Crystal	Space group	System	Theory	Remark	Result
tetragonal CaCuSF	No. 129	Cu-site vacancy (VCu)	hybrid DFT (HSE06)	-	ε(0/1-) − Ev 0.11 eV; Ec − ε(0/1-) 2.79 eV
Mo3Al2C	P4132	Al migration by the vacancy mechanism, path: the easiest	r2SCAN on a learned potential's paths	-	migration energy 0.09 eV
tetragonal GeP	-	(110) face, GeP termination above GeP	DFT (r2SCAN)	-	isotropic surface stress f (tensile positive) 0.5 N/m
trigonal Ac3Al2RhO9	No. 164	neutral Rh-site vacancy (VRh), in the rhodium-rich limit	DFT (r2SCAN)	-	unrelaxed defect formation energy 6.01 eV
trigonal SrAs2O6	No. 162	Mo substituting for As (MoAs), at the chemical potential limit most favorable to the defect	r2SCAN with HSE06 band edges	-	defect formation energy E^f for a mid-gap Fermi level 1.09 eV
tetragonal FeIn(AsO4)2	No. 119	(100) face, 2 O termination above FeInAs2O4	r2SCAN+U	-	E − E_VBM of occupied surface states 0.32 eV; isotropic surface stress f (tensile positive) 2.0 N/m
triclinic C12H12CdI2N6	No. 2	(001) face, I termination above Cd, from the bulk band edges	r2SCAN+rVV10	-	electron affinity 5.1 eV
rhombohedral RbGdSe2	No. 166	(10-14) face, Se termination above RbGd, from the bulk band edges	hybrid DFT (HSE06)	-	valence band maximum below the vacuum level 5.0 eV
tetragonal MgCdSe2	No. 115	Eu substituting for Cd (EuCd)	r2SCAN+rVV10 with HSE06 band edges	-	E_ZPL (electron capture, initial charge +1) 1.69 eV; relaxation energy for electron capture in charge state +1 0.18 eV; PL peak position for radiative electron capture by the +1 charge state 1.51 eV; 300 K emission peak width (FWHM) for capture of a CBM electron by the +1 charge state 0.23 eV
tetragonal BeZnSi2As4	No. 82	(101) face, a half-occupied layer of As termination above Zn, from the bulk band edges	DFT (r2SCAN)	-	electron affinity 3.4 eV
triclinic Nb2Se9	No. 2	S substituting for Se (SSe), 2i, frac. coords. 0.08 0.84 0.17, growth conditions minimizing the defect's E_form	r2SCAN+rVV10 with HSE06 band edges	-	defect formation energy E^f for a mid-gap Fermi level 0.12 eV
orthorhombic SrIn2S4	No. 70	Li substituting for Sr (LiSr), on the 8b lattice site at 0.12, 0.12, 0.62	DD-RSH-CAM	further charges may be stable	ε(0/1-) − Ev 0.74 eV; Ec − ε(0/1-) 3.09 eV
tetragonal Ba4In2Te2Se5	No. 127	Ni substituting for In (NiIn), at the chemical potential limit most favorable to the defect	r2SCAN+rVV10 with HSE06 band edges	-	formation energy E_f of the defect with charge +3 for a Fermi level at the top of the valence band 1.50 eV; formation energy E_f of the defect with charge +2 for a Fermi level at the top of the valence band 1.30 eV; formation energy E_f of the defect with charge +1 for a Fermi level at the top of the valence band 0.94 eV; formation energy E_f of the defect with charge 0 for a Fermi level at the top of the valence band 1.13 eV; formation energy E_f of the defect with charge -1 for a Fermi level at the top of the valence band 1.97 eV; formation energy E_f of the defect with charge -2 for a Fermi level at the top of the valence band 4.15 eV
FeNi8	I4/mmm	(301) surface, ending in FeNi8 over FeNi8	DFT (r2SCAN)	-	Ni surface-atom displacement along the outward normal, referenced to the slab center -0.02 angstrom; Fe surface-atom displacement along the outward normal, referenced to the slab center -0.01 angstrom
orthorhombic Ca3Cu	No. 63	-	r2SCAN+rVV10	-	nearest-neighbour bond length d(Ca–Cu) 2.97 angstrom
orthorhombic Rb2Li14Pb3O14	No. 71	N substituting for O (NO), Wyckoff position 8l (0, 0.19, 0.37)	r2SCAN with HSE06 band edges	further charges may be stable	ε(3+/2+) − Ev 0.78 eV; Ec − ε(3+/2+) 2.65 eV; ε(2+/0) − Ev 1.06 eV; Ec − ε(2+/0) 2.36 eV; ε(0/1-) − Ev 1.92 eV; Ec − ε(0/1-) 1.51 eV